First-principles data

We ran r2SCAN meta-GGA on the vacancy–H complex (V_Ga–H_i) in ZB GaAs (charge -2, C3v symmetry, local vibrational mode: the highest of 2, mainly a stretch of As-H) and found that its isotope shift of the harmonic wavenumber (D in place of the defect's H) is -624.0 cm-1 and its harmonic H/D wavenumber ratio (D in place of the defect's H) is 1.405.

When gaseous W(NH2) (name: amidotungsten) is calculated with binary-encounter-Bethe (BEB) theory on G0W0 levels//ωB97X-D3(BJ) (remark: not checked against measurements; a ground state's spin is unsure), the total electron-impact ionization cross section at 50 eV is 10.7 Å², the total electron-impact ionization cross section at 70 eV is 10.6 Å², the total electron-impact ionization cross section at 100 eV is 9.87 Å², the total electron-impact ionization cross section at 200 eV is 7.49 Å², the total electron-impact ionization cross section at 500 eV is 4.29 Å² and the total electron-impact ionization cross section at 1000 eV is 2.57 Å².